DFT results

## CsKSe in R-3m
PET-OMat-S (machine-learned potential) results
remark: without LO-TO splitting
highest optical phonon frequency at Γ: 125 1/cm

## InAlPAs in Pmm2, -0.75% uniaxial strain along [001]
PET-MAD-S 1.6 (machine-learned potential) results
remark: without LO-TO splitting
highest optical phonon frequency at Γ: 416 1/cm

## orthorhombic SbNbO₄ in Cmc2₁, No. 36
HSE06 results
remark: without LO-TO splitting
highest optical phonon frequency at Γ: 912 1/cm

## tetragonal MgYSn₂ in P4/mmm, No. 123, +0.75% shear deformation between [001] and [110]
r2SCAN results
remark: without LO-TO splitting
highest optical phonon frequency at Γ: 208 1/cm

## Zr4CuGa in I422
PET-OMAD-S (machine-learned potential) results
remark: without LO-TO splitting
highest optical phonon frequency at Γ: 257 1/cm

## cubic MgPdCuGa in F-43m, No. 216
GAM results
remark: without LO-TO splitting
highest optical phonon frequency at Γ: 295 1/cm

## LaPdSb in F-43m, on the lattice of ErPdSb
PBEsol results
remark: without LO-TO splitting
highest optical phonon frequency at Γ: 178 1/cm

## wurtzite magnesium telluride in P6₃mc, No. 186, -0.75% biaxial strain parallel to (0001)
HSE06 results
remark: without LO-TO splitting
highest optical phonon frequency at Γ: 268 1/cm

## Ag2PtCuAl2 in C2
PBEsol results
remark: without LO-TO splitting
highest optical phonon frequency at Γ: 416 1/cm

## tetragonal ZrTiPd in I4mm, No. 107
PET-OMat-S (machine-learned potential) results
remark: without LO-TO splitting
highest optical phonon frequency at Γ: 249 1/cm

## rhombohedral CuSnCl₆ in R-3, No. 148
r2SCAN results
remark: without LO-TO splitting
highest optical phonon frequency at Γ: 301 1/cm

## SrMgS2O8 in R-3, +3% biaxial strain in the (0001) plane
r2SCAN results
remark: without LO-TO splitting
highest optical phonon frequency at Γ: 1172 1/cm

## trigonal Cu₂ZrP₂ in P-3m1, No. 164, under uniaxial strain of +3% in the [0001] direction
LDA results
remark: without LO-TO splitting
highest optical phonon frequency at Γ: 355 1/cm

## rhombohedral InGa₃O₆ in R-3, No. 148
PBEsol results
remark: without LO-TO splitting
highest optical phonon frequency at Γ: 654 1/cm

## monoclinic Mg₂ZrO₄ in C2/m, No. 12
PBEsol results
remark: without LO-TO splitting
highest optical phonon frequency at Γ: 709 1/cm

## trigonal AlPbO₃ in P-31m, No. 162
r2SCAN results
remark: without LO-TO splitting
highest optical phonon frequency at Γ: 687 1/cm